DFT results

Q: What does optB88-vdW//r2SCAN+rVV10 give for the reaction [C2H3O2]* + Hf(NMe2)4 → NMe2* + [C2H3O2]Hf(NMe2)3* (Hf(NMe2)4 = tetrakis(dimethylamido)hafnium) at a full inhibitor layer of acetic acid (bound by AcOH → C2H3O2* + ½ H2; 7.6 per nm²), less one molecule per cell, on bare Ru(0001) (1.57 nm² cell) (remark: not checked against measurements; a product has no bond to the surface, and might desorb)?
A: The adsorbed-product state energy with respect to the isolated reactants is -0.84 eV.

Q: What does optB88-vdW//r2SCAN+rVV10 give for the reaction HfCp2Me2 → Hf(C5H5)2Me* + Me* (HfCp2Me2 = bis(cyclopentadienyl)dimethylhafnium) at a full inhibitor layer of ethanol (bound by EtOH → C2H5O* + ½ H2; 6.7 per nm²), less one molecule per cell, on bare (110) face of tungsten (1.48 nm² supercell) (remark: not checked against measurements; a product has no bond to the surface, and might desorb; the reference layer relaxed to a lower form)?
A: The adsorbed-product state energy with respect to the isolated reactants is 0.59 eV.

Task: estimate the optB88-vdW//r2SCAN+rVV10 result for the reaction Hf(NEtMe)4 → Hf(NEtMe)3* + NEtMe* (Hf(NEtMe)4 = tetrakis(ethylmethylamido)hafnium) on unpassivated a-HfO₂ slab without adsorbates (1.19 nm² supercell) (remark: not checked against measurements; one patch of a glass that a learned potential made).
Answer: annealed-surface reaction energy, separated reactants to adsorbed products -4.36 eV

Q: What does r2SCAN+rVV10//rev-vdW-DF2 give for SiH₂CH₃* dissociation to SiHCH₃* + H* on the NiSi(111) surface exposing both Ni and Si (remark: not checked against measurements)?
A: The energy change of the surface reaction, each species adsorbed on its own is -0.58 eV.

Q: What does RPBE//rev-vdW-DF2 give for Mo(CH₂CHCHCH₂)₂(CH₂CHCCH₂)* → Mo(CH₂CHCHCH₂)₂* + CH₂CHCCH₂* on Mo(110) (remark: this method puts whole depositions too far uphill)?
A: The energy change of the surface reaction, each species adsorbed on its own is -1.05 eV.

Task: estimate the optB88-vdW//rev-vdW-DF2 result for Mo(HI)N* → MoN* + HI* on the Mo/N-terminated β-Mo₂N(001) surface (remark: this method puts whole depositions too far uphill).
Answer: energy change of the surface reaction, each species adsorbed on its own 0.22 eV

Q: What does r2SCAN+rVV10 give for the reaction Si-C + H2 → Si-H + H-C of one molecule with one Si-C bond in hydrogenated amorphous silicon carbide (SiC:H) with 42% H (modelled as Si40C44H60) (mean over 3 typical bonds) (remark: this method missed its lab check on reaction energies; the glass is a bond-switching model)?
A: The product-state energy with the free molecule plus empty glass as the zero of energy (negative = more stable) is 0.61 eV.

Q: What does rev-vdW-DF2 give for CH₃OH* → CH₃* + OH* on Rh(111) (remark: not checked against measurements)?
A: The energy change of the surface reaction, each species adsorbed on its own is -0.21 eV.

Q: What does rev-vdW-DF2 give for the surface reaction Al(C₂H₅)Cl₂* → Al(C₂H₅)Cl* + Cl* on the Al-terminated γ-TiAl(110) surface (remark: this method puts whole depositions too far uphill)?
A: The energy change of the surface reaction, each species adsorbed on its own is 0.18 eV.

Task: estimate the optB88-vdW//rev-vdW-DF2 result for CH₃N* → CH₂N* + H* on the Si/Ti-terminated C54-TiSi₂(131) surface (lattice parameters a < b < c) (remark: not checked against measurements).
Answer: energy change of the surface reaction, each species adsorbed on its own 0.36 eV

Task: estimate the RPBE//rev-vdW-DF2 result for the reaction Al(CH2CHCH2)I2* → AlI2* + CH2CHCH2* on Al/Ni-terminated NiAl(110) (remark: this method puts whole depositions too far uphill; a bond is so stretched that an adsorbate may be little more than its pieces).
Answer: energy change of the surface reaction, each species adsorbed on its own 0.24 eV

Q: What does RPBE//rev-vdW-DF2 give for Ta(NH₃)Br₃* → Ta(NH₃)Br₂* + Br* on the N-terminated ε-TaN(101̄1) surface (remark: this method puts whole depositions too far uphill)?
A: The energy change of the surface reaction, each species adsorbed on its own is -0.61 eV.

Task: estimate the r2SCAN+rVV10//rev-vdW-DF2 result for CH₂NH* → CH₂* + NH* on the Si-terminated ZrSi₂(021) surface (c < a < b) (remark: not checked against measurements).
Answer: energy change of the surface reaction, each species adsorbed on its own -1.00 eV

Q: What does rev-vdW-DF2 give for dissociation of adsorbed SiBrCl into SiBr* and Cl* on Si-terminated t-MoSi₂(112) (tetragonal) (remark: not checked against measurements; the surface itself rearranges)?
A: The energy change of the surface reaction, each species adsorbed on its own is -0.30 eV.

Task: estimate the RPBE//r2SCAN+rVV10 result for the etch step *PtF3 + *F → PtF4(g) (the Pt is an adatom, and takes F from the terrace) on Pt(111) at a terrace loading of 3.7 F/nm² (1.07 nm² surface cell) (remark: not checked against measurements; its electronic state is in doubt; the open-shell product is less sure).
Answer: energy change of reaction through to fully separated products 0.58 eV, E_des(product) 0.58 eV and product desorption energy, starting from its lowest-energy adsorption mode found 0.78 eV

Q: What does RPBE//rev-vdW-DF2 give for the reaction Mo((CH3)3CN)* → Mo(CH3C(CH2)(CH3)N)* + H* on Si-terminated Mo3Si(110) (remark: this method puts whole depositions too far uphill)?
A: The energy change of the surface reaction, each species adsorbed on its own is 0.84 eV.